r2SCAN+U run on MnVSbO6 (Pbcn) finished: MFP above which phonons contribute half of κ_L at room temperature from the Boltzmann transport equation with r²SCAN+U = 37.6 nm, Γ_4ph/Γ_total of heat-carrying phonons at room temperature (r2SCAN+U, BTE) = 4.0 %
r2SCAN+U run on BaCu2O3 (Cmmm, no. 65) finished: MFP above which phonons contribute half of κ_L at room temperature from the Boltzmann transport equation with r²SCAN+U = 20.5 nm, Γ_4ph/Γ_total of heat-carrying phonons at room temperature (r2SCAN+U, BTE) = 7.3 %
r2SCAN+U run on HfV2O6 (C2/m, no. 12) finished: MFP above which phonons contribute half of κ_L at room temperature from the Boltzmann transport equation with r²SCAN+U = 35.3 nm, Γ_4ph/Γ_total of heat-carrying phonons at room temperature (r2SCAN+U, BTE) = 9.0 %, r2SCAN+U lattice thermal conductivity at room temperature for a grain size of 50 nm, normalized to the bulk value = 57.7 %
r2SCAN+U run on CuFeO3 (R-3) finished: MFP above which phonons contribute half of κ_L at room temperature from the Boltzmann transport equation with r²SCAN+U = 56.3 nm, Γ_4ph/Γ_total of heat-carrying phonons at room temperature (r2SCAN+U, BTE) = 3.6 %
r2SCAN+U run on SrCu3Sn4O12 (Im-3, no. 204) finished: MFP above which phonons contribute half of κ_L at room temperature from the Boltzmann transport equation with r²SCAN+U = 75.4 nm, Γ_4ph/Γ_total of heat-carrying phonons at room temperature (r2SCAN+U, BTE) = 5.0 %
r2SCAN+U run on NiGeO3 (R-3, no. 148) finished: MFP above which phonons contribute half of κ_L at room temperature from the Boltzmann transport equation with r²SCAN+U = 76.3 nm, Γ_4ph/Γ_total of heat-carrying phonons at room temperature (r2SCAN+U, BTE) = 3.1 %, r2SCAN+U lattice thermal conductivity at room temperature for a grain size of 50 nm, normalized to the bulk value = 43.2 %
r2SCAN+U run on GdY3V4O16 (C222, no. 21) finished: MFP above which phonons contribute half of κ_L at room temperature from the Boltzmann transport equation with r²SCAN+U = 32.9 nm, Γ_4ph/Γ_total of heat-carrying phonons at room temperature (r2SCAN+U, BTE) = 7.3 %
r2SCAN+U run on CaMo2O4 (Fd-3m) finished: MFP above which phonons contribute half of κ_L at room temperature from the Boltzmann transport equation with r²SCAN+U = 61.2 nm, Γ_4ph/Γ_total of heat-carrying phonons at room temperature (r2SCAN+U, BTE) = 13.0 %
r2SCAN+U run on galaxite (MnAl2O4) finished: MFP above which phonons contribute half of κ_L at room temperature from the Boltzmann transport equation with r²SCAN+U = 57.7 nm, Γ_4ph/Γ_total of heat-carrying phonons at room temperature (r2SCAN+U, BTE) = 2.7 %
r2SCAN+U run on NiTeO4 (P21/c) finished: MFP above which phonons contribute half of κ_L at room temperature from the Boltzmann transport equation with r²SCAN+U = 56.6 nm, Γ_4ph/Γ_total of heat-carrying phonons at room temperature (r2SCAN+U, BTE) = 4.0 %, r2SCAN+U lattice thermal conductivity at room temperature for a grain size of 50 nm, normalized to the bulk value = 47.6 %
r2SCAN+U run on BeFe2O4 (Pnma, no. 62) finished: MFP above which phonons contribute half of κ_L at room temperature from the Boltzmann transport equation with r²SCAN+U = 59.6 nm, Γ_4ph/Γ_total of heat-carrying phonons at room temperature (r2SCAN+U, BTE) = 4.8 %
r2SCAN+U run on Cu5V2O10 (P21/c, no. 14) finished: MFP above which phonons contribute half of κ_L at room temperature from the Boltzmann transport equation with r²SCAN+U = 5.0 nm, Γ_4ph/Γ_total of heat-carrying phonons at room temperature (r2SCAN+U, BTE) = 24.1 %, r2SCAN+U lattice thermal conductivity at room temperature for a grain size of 50 nm, normalized to the bulk value = 88 %
r2SCAN+U run on InCr(BO3)2 (R-3) finished: MFP above which phonons contribute half of κ_L at room temperature from the Boltzmann transport equation with r²SCAN+U = 103.9 nm, Γ_4ph/Γ_total of heat-carrying phonons at room temperature (r2SCAN+U, BTE) = 3.4 %
r2SCAN+U run on Ti2VO4 (Fdd2) finished: MFP above which phonons contribute half of κ_L at room temperature from the Boltzmann transport equation with r²SCAN+U = 40.4 nm, Γ_4ph/Γ_total of heat-carrying phonons at room temperature (r2SCAN+U, BTE) = 2.8 %, Δκ_lat/κ_lat on full isotopic enrichment of every element (r2SCAN+U, 300 K) = 0.6 %
r2SCAN+U run on rutile FeF2 (P42/mnm) finished: MFP above which phonons contribute half of κ_L at room temperature from the Boltzmann transport equation with r²SCAN+U = 15.1 nm, Γ_4ph/Γ_total of heat-carrying phonons at room temperature (r2SCAN+U, BTE) = 15.1 %